Simulation summary

1. Hf4NbMoN6 (Amm2, #38): rMS-RPBEl (remark: doubtful: it includes the strain energy of another functional's geometry) heat of formation -1.3 eV per atom
2. Pb3ZnSSe3 (Cm, #8): HSE06 heat of formation -0.6 eV per atom
3. K2Se5 (C2/m): AM05 (remark: doubtful: it includes the strain energy of another functional's geometry) heat of formation -0.6 eV per atom
4. TaCoNiGa (F-43m, #216): HSE12s mean density of states in a window of roughly ±0.4 eV centred on E_F 0.652 states/eV per atom
5. LaRhGa4Si2 (P4/mmm, #123): r²SCAN mean density of states in a window of roughly ±0.2 eV centred on E_F 0.328 states/eV per atom, shear modulus (VRH average) 37.07 GPa, isotropic Young's modulus in the Voigt–Reuss–Hill (VRH) scheme 98.99 GPa, single-crystal elastic constant C11 146.6 GPa, single-crystal elastic constant C12 76.90 GPa, single-crystal elastic constant C13 76.15 GPa
6. ZrSe3 (Cmcm, #63), 4.5 GPa: revTPSS computed energy band gap 0.0 eV; vs measured: ZrSe3 (ZrSe3 type, P21/m) at ambient pressure: optical gap 1.25 eV
7. CS2 (P4_2/mnm, #136), 4 GPa: rVV10 atomic volume 20 Å3/atom
8. C2H12B2N2 (P21/c), at 6 GPa: HSE06+D3 largest H–ligand distance in the first coordination shell 1.216 Å, ΔV/V -19.04 %
9. Mg4PdAg2 (R-3m, #166): r²SCAN mean density of states in a window of roughly ±0.2 eV centred on E_F 0.337 states/eV per atom
10. ordered Ba0.5Sr0.5NiZnGe2 (C222, #21), 12 GPa: SCAN+rVV10 mean density of states in a window of roughly ±0.2 eV centred on E_F 0.437 states/eV per atom
11. C18H10Cl2O2Se2 (P-1), at 4 GPa: r2SCAN+D3(BJ) largest Cl–ligand distance in the first coordination shell 1.729 Å, ΔV/V -15.08 %
12. Fe2ZnGa (I4/mmm, #139): HSE06 magnetic moment per atom 0.0 Bohr magnetons per atom
13. NaLiZnTe2 (P3m1, #156), ε_biax = -1.5% in the (0001) plane: GGA-PBEsol atomic volume 25 Å3/atom
14. AgAuZnSiS4 (I-4), +2% biaxial strain in the (001) plane: HSE06 atomic volume 21 Å3/atom
15. C7H7IN2O (P-1, #2), 2 GPa: LDA computed energy band gap 3.4 eV
16. Cs2PdHg2Cl8 (C2/m): SCAN+rVV10 m_e* 2.12 mₑ
17. Sc4SbTe4 (C2/m, #12), +2% [001] uniaxial strain: r²SCAN cell length a 13.84 Å, length of lattice vector b 4.123 Å, cell length c 10.39 Å, D_calc 5.293 g/cc, average distance from each atom to its closest neighbor 2.921 Å, min. Te–1NN distance 2.911 Å
18. MgSnP2O8 (C2/m), -0.5% biaxial strain in the (010) plane: GGA-PBEsol atomic volume 11 Å3/atom
19. Mg5PdIn2 (I4/mmm, #139): r²SCAN atomic volume 20 Å3/atom
20. Sc3CoCu2 (P4/mmm, #123), cell parameters taken from Sc3CoAu2: GGA-PBEsol mean density of states in a window of roughly ±0.2 eV centred on E_F 0.755 states/eV per atom, spin polarization P close to the Fermi level 9.00 %, largest single-site spin moment (m_max) 0.701 μB, magnetocrystalline anisotropy energy (positive for an easy axis) 0.004 meV per atom, magnetocrystalline anisotropy energy density (positive for an easy axis) 0.036 MJ/m³, orbital magnetic moment of the most magnetic element 0.042 μB
21. KNaPH (P3m1, #156), under uniaxial strain of +3% in the [11-20] direction, other dimensions fixed: HSE06 computed lowest direct band-gap energy E_dir 2.038 eV, orientationally averaged effective hole mass (harmonic average) 0.982 mₑ, strain energy 2.567 meV per atom, longitudinal stress in uniaxial tension (+) or compression (−) 1.244 GPa
22. FeMg6Ge2 (P-62m, #189), -4.5% equibiaxial strain in (11-20), other strain components zero: r²SCAN (remark: doubtful: the cells may be in different spin or electronic states, so their differences needn't come from the stated change) strain energy 36.91 meV per atom
23. Be8CoIrAl2 (P-4m2), +0.5% uniaxial strain along [100]: PET-OMAD-S (machine-learned potential) strain energy 0.238 meV per atom, longitudinal stress in uniaxial tension (+) or compression (−) 1.618 GPa
24. SrBa2YTe4 (P2/m), on the lattice of SrCa2YTe4: BEEF-vdW mean density of states in a window of roughly ±0.2 eV centred on E_F 0.282 states/eV per atom
25. HfTi4S10 (P-3m1): rev-vdW-DF2 mean density of states in a window of roughly ±0.4 eV centred on E_F 0.226 states/eV per atom
26. Ca3SnF2 (Cmcm, #63), 2 GPa: GGA-PBEsol (remark: doubtful) m_e* 0.48 mₑ
27. Mg3Ga2O6 (R3m, #160): r²SCAN orientationally averaged effective hole mass (harmonic average) 2.626 mₑ
28. Bi2PS2 (C2/m): r²SCAN D_calc 6.680 g/cc, average distance from each atom to its closest neighbor 2.511 Å, cell length a 10.73 Å, length of lattice vector b 4.018 Å, cell length c 12.79 Å, ∠(a, c) of the conventional cell 112.3 °
29. BaAg2SiTeS2Se (P1, #1): GGA-PBEsol heat of formation -0.8 eV per atom
30. Mg4BC (P-3m1, #164), ordered P-3m1 structure with 100% unlike-atom pairs: GGA-PBEsol mean density of states in a window of roughly ±0.4 eV centred on E_F 0.286 states/eV per atom, energy relative to the ordered P3m1 structure 0.011 meV per atom
31. Cu2CdSiS4 (Pmn2_1, #31), +1.5% equibiaxial strain in (010), other strain components zero: HSE06 average distance from each atom to its closest neighbor 2.250 Å, min. S–1NN distance 2.144 Å, largest S–ligand distance in the first coordination shell 2.597 Å
32. TiNi5 (Cmmm, #65): SevenNet-l3i5 (machine-learned potential) heat of formation -0.3 eV per atom